Calculated properties

With r2SCAN+U+rVV10, we obtain for CoSbF<sub>6</sub> (space group P2<sub>1</sub>) (remark: the magnetic order is undecided) a net magnetic moment of 0.00 μB/atom. With r2SCAN+U, we obtain for Cu3NiO6 (space group R-3) a volume of 9.7 Å³/atom. Calculations on the CaNi<sub>4</sub>Ga<sub>2</sub>(301) surface (space group P4<sub>2</sub>/mnm) (no spin) with r2SCAN meta-GGA yield a work function of 3.72 eV. With r2SCAN meta-GGA, we obtain for Ti<sub>2</sub>WB<sub>2</sub>C<sub>2</sub> (space group P-6m2) a net magnetic moment of 0.00 μB/atom. Calculations on TiBO3 (space group C2/c) with r2SCAN meta-GGA yield a formation energy of -2.86 eV/atom. With r2SCAN meta-GGA, we obtain for BaTiSe<sub>3</sub> (space group Cmc2<sub>1</sub>) a volume of 26.4 Å³/atom. Calculations on BiGeSe<sub>4</sub> (space group P2<sub>1</sub>/c) with r2SCAN+rVV10 yield a formation energy of -0.30 eV/atom. Calculations on Al4TiO8 (space group R-3m) with HSE06 hybrid DFT yield a Young's modulus in HSE06 of 308 GPa, a shear modulus in HSE06 of 127 GPa, a bulk modulus in HSE06 of 180 GPa and a Young's modulus over density of 81.4 GPa cm³/g. Calculations on the K<sub>10</sub>MgSc<sub>8</sub>GeS<sub>20</sub>(151) surface (space group P2/m) with r2SCAN meta-GGA yield an ionization energy of 4.41 eV. With r2SCAN meta-GGA, we obtain for YWN<sub>3</sub> (space group Pnma) (no spin) a formation energy of -1.22 eV/atom. With r2SCAN meta-GGA, we obtain for LaSn<sub>3</sub>Si<sub>3</sub> (space group P-3) a calculated band gap of 0.00 eV. With r2SCAN meta-GGA, we obtain for V<sub>5</sub>Ni (space group Cmmm) a density of 6.77 g/cm³, a cohesive energy of 4.74 eV/atom and a states at Fermi level of 0.978 per eV per atom. With r2SCAN meta-GGA, we obtain for PdSi3 (space group Cmcm) (no spin) a density of 4.29 g/cm³, a cohesive energy of 4.73 eV/atom and a states at Fermi level of 0.13 per eV per atom. Calculations on SrPb3YbSnTe6 (space group P3m1, No. 156) with r2SCAN+rVV10 yield a density of 7.21 g/cm³, an energy above competing phases of 34 meV/atom and a cohesive energy of 3.58 eV/atom. Calculations on TaPtAs (space group Pnma) with DFT (PBEsol) yield a net magnetic moment of 0.00 μB/atom. With r2SCAN+U, we obtain for K2LiTi5O12 (space group P1) a bulk modulus of 63 GPa. Calculations on Ni<sub>9</sub>Cu<sub>3</sub>Ge<sub>10</sub>Si<sub>2</sub> (space group P3) with r2SCAN+rVV10 yield a volume of 12.8 Å³/atom. With r2SCAN meta-GGA, we obtain for Re<sub>3</sub>FeIr<sub>2</sub> (space group P-6m2) a gain of a spin spiral over the lowest collinear order of 0.0 meV per magnetic atom, a twist of the spin spiral of 0 ° per nm and an angle from collinear of the spiral's nearest spins that turn of 0.00 °. Calculations on the Hf<sub>2</sub>Mn<sub>3</sub>Si(21-30) surface (space group P6<sub>3</sub>/mmc) with r2SCAN meta-GGA yield a work function of 3.87 eV. Calculations on Si7C (space group P-43m) with r2SCAN meta-GGA yield a density of 2.50 g/cm³, an energy above competing phases of 261 meV/atom, a cohesive energy of 4.85 eV/atom and a states at Fermi level of 0.02 per eV per atom. With HSE06 hybrid DFT, we obtain for Ti2VO5 (space group Cc) a largest atomic moment of 1.96 μB, a magnetisation of 0.00 T and a lead of parallel spins over the best other order of -32 meV per magnetic atom. Calculations on Mn<sub>2</sub>ZnAl (space group Fm-3m) with r2SCAN meta-GGA yield a volume of 14.1 Å³/atom. With r2SCAN+rVV10, we obtain for RhZrSbSe5 (space group C2/m) a volume of 24.1 Å³/atom. Calculations on Na<sub>2</sub>ZnOF<sub>2</sub> (space group Cmc2<sub>1</sub>) with HSE06 hybrid DFT yield a calculated band gap of 4.23 eV.